Simulation summary

Calculations on a neutral iron vacancy defect in AgFeI<sub>4</sub> [I-4, tetragonal] (30-atom supercell, referenced to the pure elements) with HSE06 (remark: not the ground state; doubtful: it includes the strain energy of another functional's geometry) yield a ΔE<sub>f</sub> of 3.7 eV.
Calculations on a neutral yttrium self-interstitial in Y<sub>3</sub>PtAl<sub>3</sub>Si<sub>2</sub> [P-62m, hexagonal] (27-atom supercell, referenced to the pure elements) with TM (remark: doubtful: it includes the strain energy of another functional's geometry) yield a ΔE<sub>f</sub> of 5.7 eV.
With PBEsol, we obtain for neutral interstitial lithium in ordered GeS<sub>0.5</sub>Te<sub>0.5</sub> [Cc, monoclinic] (32-atom supercell, referenced to the pure elements) a ΔE<sub>f</sub> of -0.4 eV.
With r²SCAN-L, we obtain for a neutral Al-on-Ga antisite in CaPd4Ga2Al [R-3m] (32-atom cell, from the pure elements) (remark: doubtful: it includes the strain energy of another functional's geometry) a ΔE<sub>f</sub> of -0.5 eV.
Calculations on a neutral ruthenium-on-aluminum antisite in RuPt<sub>2</sub>NiAl<sub>4</sub> [I4/mmm, tetragonal] (32-atom supercell, referenced to the pure elements) with r²SCAN yield a ΔE<sub>f</sub> of 2.4 eV.
Calculations on a neutral indium vacancy defect (site 1 of 2) in ordered In<sub>0.75</sub>Ga<sub>0.25</sub>Te [Cmmm, orthorhombic] (32-atom supercell, referenced to the pure elements) with MS1 (remark: doubtful: it includes the strain energy of another functional's geometry) yield a ΔE<sub>f</sub> of 0.4 eV.
Calculations on a neutral selenium-on-tin antisite (site 3 of 3) in TaSn<sub>3</sub>S<sub>2</sub>Se<sub>6</sub> [P3m1, trigonal] (48-atom supercell, referenced to the pure elements) with r²SCAN (remark: doubtful: it includes the strain energy of another functional's geometry) yield a ΔE<sub>f</sub> of 2.2 eV.
Calculations on a neutral silicon-on-germanium antisite (next to 2 C) in ordered Ge<sub>1.5</sub>Si<sub>2.5</sub>C<sub>3</sub> [Cm, monoclinic] (42-atom supercell, referenced to the pure elements) with LDA (remark: doubtful: it includes the strain energy of another functional's geometry) yield a ΔE<sub>f</sub> of -0.5 eV.